Relaxed structures from a DFT study of interstitial H at the threading edge (a-type) dislocation in GaN (P63mc)

They can include metastable forms and reference structures, such as a clean host or a free molecule. Learned potentials proposed many of the starting structures, and made any amorphous part.

The defect in the dipole's cell (Ga340HN340, net moment 1 μB), relaxed in r2SCAN:
681
Lattice="27.1075 0 -0.0001 1.6682 27.6389 -0.0003 0 0 10.3674" pbc="T T T"
Ga 19.441 0.177 0.002
Ga 22.796 0.181 0.001
Ga 16.04 0.347 0.004
Ga 26.211 0.36 0.003
Ga 2.514 0.55 0.003
Ga 12.649 0.543 0.001
Ga 5.909 0.707 0.002
Ga 9.267 0.707 0.001
Ga 21.126 2.892 -0.001
Ga 24.445 2.941 -0.001
Ga 0.714 3.096 0
Ga 4.134 3.296 0
Ga 7.596 3.473 0.001
Ga 27.399 8.522 -0.001
Ga 25.765 11.249 0
Ga 24.224 13.968 0
Ga 22.711 16.649 0
Ga 4.566 17.337 0
Ga 10.72 17.373 -0.001
Ga 18.42 19.772 -0.001
Ga 26.997 19.871 0
Ga 15.398 19.973 0
Ga 2.954 20.052 0.001
Ga 12.318 20.109 0
Ga 6.069 20.153 0.001
Ga 9.199 20.172 0
Ga 4.374 22.847 -0.001
Ga 7.611 22.914 0
Ga 10.838 22.899 -0.001
Ga 22.798 25.022 0.013
Ga 19.268 25.242 0.007
Ga 26.281 25.256 0.006
Ga 15.889 25.42 0
Ga 2.58 25.454 0.003
Ga 5.933 25.597 0.001
Ga 9.244 25.643 0.001
Ga 12.55 25.579 0
Ga 21.284 19.261 0.104
N 21.158 8.39 1.948
N 24.29 8.415 1.948
N 18.035 8.453 1.947
N 27.401 8.533 1.946
N 14.947 8.595 1.945
N 3.333 8.748 1.938
N 11.932 8.808 1.934
N 6.159 9.155 1.891
N 9.116 9.195 1.885
N 19.645 11.211 1.939
N 22.704 11.18 1.939
N 25.755 11.268 1.94
N 16.616 11.352 1.94
N 1.653 11.47 1.937
N 13.623 11.553 1.936
N 4.585 11.782 1.923
N 10.691 11.83 1.92
N 7.633 11.927 1.917
N 21.185 13.965 1.928
N 24.208 13.999 1.932
N 18.184 14.106 1.934
N 27.201 14.194 1.934
N 15.202 14.312 1.936
N 3.058 14.468 1.934
N 12.226 14.531 1.933
N 6.097 14.631 1.931
N 9.18 14.649 1.931
N 22.695 16.719 1.919
N 19.729 16.843 1.923
N 25.666 16.894 1.925
N 16.766 17.067 1.933
N 1.52 17.18 1.939
N 13.773 17.263 1.938
N 4.558 17.351 1.939
N 7.64 17.418 1.939
N 10.725 17.387 1.939
N 24.109 19.547 1.891
N 21.284 19.616 1.901
N 18.388 19.805 1.924
N 27.017 19.887 1.941
N 15.387 19.992 1.94
N 2.962 20.062 1.943
N 12.314 20.119 1.944
N 6.07 20.157 1.945
N 9.199 20.176 1.945
N 20.482 22.415 1.908
N 25.016 22.496 1.93
N 17.273 22.637 1.939
N 28.262 22.701 1.946
N 19.441 0.138 1.971
N 22.79 0.145 1.972
N 16.052 0.3 1.968
N 26.209 0.324 1.966
N 2.513 0.517 1.965
N 12.652 0.511 1.965
N 5.908 0.685 1.97
N 9.266 0.687 1.97
N 17.817 2.921 1.964
N 21.124 2.869 1.963
N 24.441 2.914 1.964
N 0.714 3.064 1.964
N 14.459 3.073 1.964
N 4.134 3.262 1.968
N 11.052 3.281 1.968
N 7.596 3.463 1.982
N 19.516 5.63 1.957
N 22.763 5.619 1.957
N 16.256 5.718 1.959
N 26.036 5.688 1.959
N 2.258 5.846 1.963
N 12.944 5.886 1.962
N 5.679 6.117 1.974
N 9.53 6.162 1.972
N 4.384 22.838 1.952
N 14.052 22.799 1.95
N 7.612 22.907 1.953
N 10.833 22.893 1.953
N 22.782 24.964 1.988
N 19.303 25.155 1.973
N 26.287 25.224 1.971
N 2.585 25.427 1.962
N 15.891 25.393 1.961
N 5.933 25.577 1.962
N 9.243 25.627 1.962
N 12.549 25.562 1.961
H 21.103 21.617 2.116
Ga 19.461 2.002 2.593
Ga 22.786 2.006 2.593
Ga 16.105 2.147 2.594
Ga 26.164 2.161 2.595
Ga 2.463 2.352 2.597
Ga 12.713 2.352 2.595
Ga 5.894 2.54 2.6
Ga 9.295 2.545 2.599
Ga 21.136 4.717 2.592
Ga 17.865 4.769 2.591
Ga 24.413 4.76 2.592
Ga 0.629 4.897 2.593
Ga 14.559 4.913 2.591
Ga 4.023 5.093 2.599
Ga 11.174 5.119 2.596
Ga 7.588 5.324 2.635
Ga 19.577 7.474 2.592
Ga 22.732 7.462 2.592
Ga 25.886 7.528 2.593
Ga 16.44 7.56 2.592
Ga 1.9 7.668 2.595
Ga 13.346 7.709 2.592
Ga 4.931 7.878 2.595
Ga 10.342 7.918 2.591
Ga 21.166 10.227 2.591
Ga 18.09 10.292 2.591
Ga 24.255 10.251 2.592
Ga 15.053 10.439 2.59
Ga 27.32 10.371 2.592
Ga 3.224 10.585 2.589
Ga 12.059 10.646 2.586
Ga 6.144 10.948 2.588
Ga 9.142 10.979 2.586
Ga 19.649 13.041 2.589
Ga 22.705 13.005 2.589
Ga 25.756 13.097 2.59
Ga 16.634 13.192 2.588
Ga 1.655 13.306 2.588
Ga 13.647 13.395 2.586
Ga 4.619 13.593 2.59
Ga 10.675 13.638 2.589
Ga 7.643 13.723 2.589
Ga 21.18 15.779 2.585
Ga 24.223 15.813 2.59
Ga 18.188 15.939 2.587
Ga 27.223 16.02 2.588
Ga 15.212 16.152 2.586
Ga 3.085 16.293 2.591
Ga 6.115 16.446 2.591
Ga 12.217 16.355 2.59
Ga 9.176 16.465 2.59
Ga 22.658 18.523 2.589
Ga 19.792 18.681 2.589
Ga 25.656 18.695 2.589
Ga 16.831 18.902 2.587
Ga 1.49 19.011 2.592
Ga 13.815 19.096 2.59
Ga 4.541 19.177 2.591
Ga 7.639 19.243 2.591
Ga 10.742 19.214 2.59
Ga 18.762 21.585 2.596
Ga 26.752 21.701 2.592
Ga 15.606 21.814 2.586
Ga 2.813 21.885 2.589
Ga 12.415 21.948 2.587
Ga 6.017 21.986 2.589
Ga 9.219 22.007 2.589
Ga 20.973 24.199 2.625
Ga 24.632 24.285 2.608
Ga 17.517 24.449 2.594
Ga 28.053 24.517 2.593
Ga 14.174 24.629 2.589
Ga 4.296 24.667 2.591
Ga 7.599 24.741 2.591
Ga 10.879 24.729 2.59
Ga 22.781 26.87 2.597
Ga 19.376 27.009 2.597
Ga 26.212 27.06 2.595
Ga 15.969 27.226 2.594
Ga 2.52 27.257 2.594
Ga 5.911 27.416 2.593
Ga 12.592 27.404 2.592
Ga 9.254 27.472 2.593
Ga 7.649 8.444 2.716
Ga 23.893 21.205 2.716
N 21.137 4.728 4.55
N 17.868 4.781 4.55
N 19.58 7.471 4.54
N 22.731 7.461 4.54
N 25.88 7.527 4.538
N 16.45 7.553 4.537
N 1.884 7.661 4.533
N 13.369 7.695 4.531
N 4.9 7.854 4.524
N 10.381 7.889 4.519
N 7.655 8.15 4.51
N 21.166 10.215 4.533
N 24.259 10.241 4.533
N 18.085 10.277 4.533
N 15.048 10.418 4.532
N 27.327 10.356 4.532
N 3.236 10.566 4.528
N 12.053 10.625 4.526
N 6.161 10.903 4.505
N 9.13 10.938 4.502
N 19.641 13.02 4.526
N 22.709 12.99 4.526
N 25.77 13.081 4.528
N 16.621 13.168 4.528
N 1.673 13.286 4.529
N 13.632 13.371 4.529
N 4.637 13.568 4.521
N 10.661 13.614 4.52
N 7.646 13.701 4.516
N 21.175 15.752 4.512
N 24.232 15.799 4.518
N 18.175 15.913 4.523
N 27.236 16.005 4.526
N 15.199 16.129 4.529
N 3.099 16.273 4.529
N 12.206 16.336 4.529
N 6.122 16.431 4.528
N 9.173 16.45 4.527
N 22.659 18.495 4.497
N 19.771 18.633 4.506
N 25.638 18.7 4.517
N 16.828 18.883 4.526
N 1.486 18.997 4.534
N 13.812 19.081 4.534
N 4.541 19.167 4.536
N 7.639 19.236 4.536
N 10.74 19.205 4.536
N 23.631 21.315 4.525
N 18.795 21.598 4.53
N 15.617 21.815 4.544
N 2.802 21.889 4.546
N 12.418 21.95 4.544
N 6.014 21.99 4.545
N 9.219 22.01 4.545
N 19.46 2.02 4.558
N 22.789 2.028 4.558
N 16.106 2.17 4.556
N 26.165 2.193 4.556
N 2.463 2.385 4.559
N 12.713 2.38 4.559
N 5.896 2.563 4.568
N 9.294 2.566 4.568
N 24.412 4.776 4.55
N 0.625 4.921 4.551
N 14.566 4.93 4.55
N 4.019 5.121 4.561
N 11.18 5.142 4.559
N 7.593 5.334 4.593
N 26.706 21.707 4.551
N 20.99 24.159 4.573
N 24.621 24.318 4.572
N 17.529 24.47 4.557
N 28.045 24.538 4.557
N 14.179 24.646 4.553
N 4.293 24.687 4.554
N 10.88 24.743 4.552
N 7.599 24.757 4.552
N 22.78 26.885 4.57
N 19.38 27.025 4.561
N 26.213 27.095 4.56
N 2.52 27.29 4.557
N 15.971 27.255 4.557
N 5.912 27.442 4.559
N 12.591 27.427 4.558
N 9.255 27.492 4.559
Ga 19.438 0.165 5.185
Ga 22.794 0.176 5.186
Ga 16.05 0.329 5.185
Ga 26.212 0.361 5.187
Ga 12.651 0.541 5.185
Ga 2.515 0.551 5.187
Ga 5.91 0.707 5.186
Ga 9.267 0.707 5.185
Ga 17.815 2.943 5.182
Ga 21.125 2.888 5.182
Ga 24.445 2.94 5.183
Ga 0.714 3.097 5.184
Ga 14.46 3.101 5.181
Ga 4.134 3.296 5.184
Ga 11.052 3.314 5.182
Ga 7.597 3.474 5.185
Ga 19.518 5.638 5.18
Ga 22.763 5.629 5.18
Ga 16.261 5.728 5.177
Ga 26.033 5.702 5.179
Ga 2.252 5.861 5.175
Ga 12.951 5.896 5.172
Ga 5.681 6.143 5.171
Ga 9.525 6.194 5.168
Ga 18.037 8.445 5.181
Ga 21.158 8.386 5.181
Ga 24.289 8.411 5.182
Ga 27.398 8.523 5.182
Ga 14.953 8.58 5.18
Ga 3.327 8.729 5.182
Ga 11.943 8.786 5.178
Ga 6.195 9.1 5.162
Ga 9.091 9.141 5.157
Ga 19.641 11.198 5.181
Ga 22.706 11.169 5.182
Ga 16.609 11.333 5.18
Ga 25.762 11.255 5.182
Ga 1.664 11.451 5.181
Ga 13.616 11.53 5.178
Ga 4.609 11.754 5.176
Ga 10.674 11.802 5.174
Ga 7.637 11.903 5.173
Ga 21.181 13.95 5.18
Ga 24.215 13.987 5.18
Ga 18.175 14.087 5.178
Ga 27.216 14.176 5.181
Ga 15.19 14.288 5.178
Ga 3.078 14.445 5.18
Ga 12.212 14.508 5.179
Ga 6.108 14.614 5.18
Ga 9.175 14.633 5.179
Ga 22.684 16.711 5.172
Ga 19.73 16.825 5.177
Ga 25.668 16.886 5.181
Ga 16.761 17.044 5.18
Ga 1.531 17.159 5.182
Ga 13.765 17.243 5.181
Ga 4.566 17.336 5.183
Ga 7.642 17.407 5.182
Ga 10.721 17.373 5.182
Ga 24.061 19.576 5.175
Ga 18.41 19.779 5.179
Ga 26.999 19.871 5.182
Ga 15.396 19.976 5.183
Ga 2.956 20.052 5.186
Ga 12.316 20.11 5.184
Ga 6.069 20.152 5.185
Ga 9.199 20.172 5.184
Ga 24.956 22.485 5.189
Ga 17.291 22.639 5.195
Ga 28.243 22.705 5.184
Ga 4.379 22.847 5.184
Ga 14.059 22.804 5.183
Ga 7.612 22.915 5.184
Ga 10.836 22.9 5.183
Ga 22.784 24.997 5.196
Ga 19.303 25.171 5.198
Ga 26.286 25.259 5.191
Ga 15.894 25.417 5.186
Ga 2.583 25.456 5.187
Ga 5.934 25.598 5.185
Ga 9.244 25.643 5.184
Ga 12.55 25.58 5.184
Ga 21.273 19.589 5.262
Ga 20.57 22.294 5.269
N 16.041 0.32 7.149
N 2.512 0.515 7.149
N 12.65 0.513 7.149
N 17.816 2.925 7.148
N 21.126 2.872 7.146
N 24.442 2.915 7.148
N 0.714 3.063 7.148
N 14.455 3.08 7.146
N 19.516 5.631 7.141
N 22.764 5.619 7.141
N 16.255 5.72 7.142
N 26.036 5.688 7.143
N 2.258 5.845 7.146
N 12.942 5.888 7.145
N 21.158 8.389 7.131
N 24.291 8.414 7.131
N 18.035 8.452 7.131
N 27.402 8.531 7.129
N 14.946 8.595 7.128
N 3.333 8.748 7.122
N 11.931 8.809 7.118
N 6.159 9.155 7.074
N 9.116 9.196 7.069
N 19.644 11.208 7.122
N 22.705 11.176 7.122
N 16.614 11.35 7.123
N 25.757 11.264 7.122
N 1.654 11.47 7.122
N 13.623 11.553 7.12
N 4.586 11.782 7.107
N 10.69 11.83 7.104
N 7.633 11.927 7.1
N 21.184 13.955 7.112
N 24.214 13.987 7.113
N 18.181 14.1 7.117
N 27.201 14.195 7.119
N 15.201 14.313 7.121
N 3.058 14.468 7.118
N 12.226 14.531 7.117
N 6.097 14.631 7.115
N 9.179 14.65 7.115
N 22.705 16.679 7.091
N 19.725 16.823 7.107
N 25.665 16.9 7.114
N 16.766 17.071 7.12
N 1.52 17.181 7.122
N 13.771 17.264 7.121
N 4.558 17.351 7.123
N 7.64 17.418 7.123
N 10.725 17.387 7.123
N 21.305 19.563 7.13
N 24.1 19.557 7.091
N 18.399 19.814 7.112
N 27.013 19.887 7.121
N 15.389 19.991 7.123
N 2.96 20.061 7.127
N 12.314 20.118 7.128
N 6.069 20.157 7.129
N 9.198 20.176 7.129
N 20.493 22.467 7.136
N 24.955 22.476 7.145
N 17.286 22.627 7.145
N 28.239 22.694 7.138
N 4.377 22.836 7.138
N 14.055 22.798 7.137
N 7.61 22.906 7.138
N 10.834 22.893 7.138
N 2.58 25.424 7.146
N 15.889 25.395 7.147
N 5.931 25.575 7.146
N 9.242 25.626 7.146
N 12.549 25.561 7.146
N 22.79 0.149 7.156
N 19.44 0.151 7.155
N 26.207 0.322 7.15
N 5.908 0.685 7.154
N 9.265 0.687 7.154
N 4.133 3.261 7.152
N 11.051 3.282 7.152
N 7.595 3.463 7.165
N 5.678 6.116 7.158
N 9.529 6.163 7.156
N 22.777 24.981 7.172
N 19.276 25.211 7.157
N 26.279 25.218 7.155
Ga 22.662 18.475 7.733
Ga 19.803 18.667 7.732
Ga 18.893 21.61 7.718
Ga 20.94 24.184 7.742
Ga 19.462 2.008 7.775
Ga 22.786 2.008 7.776
Ga 16.1 2.158 7.775
Ga 26.163 2.16 7.778
Ga 2.462 2.35 7.781
Ga 12.712 2.353 7.778
Ga 5.894 2.539 7.783
Ga 9.295 2.545 7.782
Ga 21.136 4.719 7.775
Ga 17.865 4.772 7.774
Ga 24.413 4.76 7.775
Ga 0.629 4.896 7.777
Ga 14.556 4.917 7.774
Ga 4.023 5.093 7.782
Ga 11.173 5.12 7.779
Ga 7.587 5.324 7.819
Ga 19.577 7.474 7.775
Ga 22.732 7.462 7.776
Ga 25.886 7.527 7.777
Ga 16.44 7.561 7.775
Ga 1.901 7.667 7.778
Ga 13.345 7.71 7.776
Ga 4.931 7.878 7.779
Ga 10.342 7.918 7.775
Ga 21.166 10.225 7.774
Ga 24.256 10.25 7.775
Ga 18.088 10.291 7.775
Ga 15.052 10.438 7.774
Ga 27.322 10.369 7.776
Ga 3.225 10.585 7.773
Ga 12.059 10.647 7.77
Ga 6.144 10.948 7.772
Ga 9.142 10.979 7.769
Ga 19.647 13.036 7.77
Ga 22.707 13.001 7.77
Ga 25.76 13.091 7.772
Ga 16.632 13.189 7.77
Ga 1.655 13.307 7.772
Ga 13.646 13.396 7.77
Ga 4.619 13.593 7.774
Ga 10.674 13.638 7.772
Ga 7.643 13.723 7.772
Ga 21.179 15.769 7.761
Ga 24.232 15.798 7.766
Ga 18.183 15.932 7.762
Ga 27.223 16.024 7.772
Ga 15.212 16.156 7.769
Ga 3.085 16.294 7.774
Ga 6.115 16.447 7.775
Ga 12.217 16.356 7.773
Ga 9.176 16.466 7.774
Ga 25.647 18.709 7.774
Ga 16.845 18.915 7.765
Ga 1.485 19.014 7.775
Ga 13.818 19.096 7.771
Ga 4.539 19.178 7.775
Ga 7.639 19.244 7.774
Ga 10.743 19.215 7.774
Ga 26.705 21.693 7.774
Ga 15.625 21.814 7.76
Ga 2.8 21.884 7.772
Ga 12.418 21.948 7.77
Ga 6.013 21.986 7.773
Ga 9.218 22.006 7.773
Ga 24.607 24.285 7.784
Ga 17.53 24.449 7.76
Ga 28.044 24.512 7.776
Ga 14.177 24.628 7.77
Ga 4.293 24.666 7.774
Ga 7.598 24.741 7.774
Ga 10.879 24.728 7.773
Ga 22.776 26.872 7.774
Ga 19.365 27.035 7.769
Ga 26.208 27.056 7.778
Ga 15.969 27.228 7.774
Ga 2.518 27.254 7.778
Ga 5.91 27.415 7.777
Ga 12.591 27.404 7.775
Ga 9.254 27.471 7.777
Ga 7.649 8.443 7.9
Ga 23.699 21.22 7.875
N 19.461 2.027 9.742
N 22.79 2.031 9.742
N 16.102 2.181 9.739
N 26.165 2.192 9.739
N 2.463 2.384 9.743
N 12.712 2.381 9.743
N 21.137 4.731 9.734
N 17.868 4.784 9.734
N 24.413 4.777 9.734
N 0.625 4.92 9.735
N 14.564 4.933 9.734
N 4.019 5.121 9.744
N 11.179 5.143 9.743
N 19.58 7.471 9.723
N 22.731 7.461 9.723
N 25.881 7.526 9.722
N 16.449 7.554 9.721
N 1.885 7.659 9.717
N 13.367 7.696 9.715
N 4.9 7.854 9.707
N 10.381 7.89 9.703
N 7.655 8.15 9.694
N 21.166 10.214 9.717
N 24.26 10.238 9.717
N 18.084 10.275 9.717
N 15.046 10.417 9.715
N 27.33 10.353 9.716
N 3.237 10.566 9.712
N 12.052 10.626 9.709
N 6.161 10.903 9.689
N 9.13 10.938 9.685
N 19.638 13.015 9.709
N 22.712 12.984 9.709
N 25.777 13.072 9.711
N 16.616 13.163 9.711
N 1.675 13.286 9.712
N 13.63 13.372 9.712
N 4.638 13.568 9.705
N 10.66 13.614 9.704
N 7.646 13.702 9.7
N 21.177 15.74 9.697
N 24.253 15.773 9.699
N 18.159 15.898 9.702
N 27.238 16.007 9.71
N 15.197 16.131 9.712
N 3.1 16.274 9.713
N 12.205 16.336 9.712
N 6.122 16.432 9.711
N 9.172 16.451 9.711
N 22.718 18.421 9.659
N 19.744 18.595 9.673
N 25.634 18.708 9.703
N 16.839 18.891 9.71
N 1.483 18.999 9.718
N 13.816 19.081 9.718
N 4.54 19.168 9.719
N 7.639 19.237 9.72
N 10.741 19.205 9.719
N 23.509 21.322 9.729
N 18.86 21.594 9.711
N 26.674 21.701 9.731
N 15.63 21.811 9.725
N 2.792 21.888 9.73
N 12.423 21.949 9.728
N 6.011 21.99 9.729
N 9.219 22.01 9.728
N 20.968 24.243 9.741
N 17.532 24.473 9.738
N 28.039 24.536 9.741
N 14.18 24.645 9.736
N 4.291 24.686 9.737
N 10.881 24.742 9.736
N 7.598 24.756 9.736
N 19.372 27.063 9.743
N 26.211 27.092 9.743
N 2.518 27.288 9.741
N 15.97 27.257 9.74
N 5.911 27.441 9.742
N 12.591 27.427 9.742
N 9.255 27.492 9.743
N 5.895 2.563 9.752
N 9.294 2.566 9.752
N 7.592 5.334 9.777
N 24.607 24.318 9.753
N 22.779 26.896 9.753
Ga 6.195 9.1 10.345
Ga 9.091 9.141 10.341
Ga 24.054 19.587 10.341
Ga 24.915 22.472 10.343
Ga 17.815 2.947 10.366
Ga 14.457 3.106 10.366
Ga 11.051 3.315 10.365
Ga 19.518 5.639 10.364
Ga 22.764 5.63 10.364
Ga 16.26 5.729 10.361
Ga 26.033 5.702 10.363
Ga 2.252 5.86 10.359
Ga 12.95 5.897 10.356
Ga 5.681 6.142 10.355
Ga 9.525 6.194 10.352
Ga 18.036 8.444 10.365
Ga 21.158 8.385 10.365
Ga 24.29 8.409 10.366
Ga 14.952 8.58 10.364
Ga 3.327 8.729 10.366
Ga 11.942 8.786 10.362
Ga 19.64 11.194 10.365
Ga 22.707 11.164 10.366
Ga 16.607 11.33 10.364
Ga 1.665 11.451 10.364
Ga 13.616 11.531 10.362
Ga 4.609 11.754 10.36
Ga 10.674 11.802 10.358
Ga 7.637 11.903 10.357
Ga 21.181 13.936 10.363
Ga 18.168 14.074 10.364
Ga 27.217 14.177 10.363
Ga 15.188 14.288 10.361
Ga 3.079 14.446 10.364
Ga 12.211 14.508 10.363
Ga 6.108 14.614 10.363
Ga 9.175 14.633 10.363
Ga 19.709 16.774 10.362
Ga 25.67 16.889 10.36
Ga 16.758 17.045 10.36
Ga 1.532 17.16 10.366
Ga 13.763 17.243 10.366
Ga 7.642 17.407 10.366
Ga 20.391 22.543 10.358
Ga 17.283 22.641 10.355
Ga 28.226 22.702 10.359
Ga 14.062 22.804 10.364
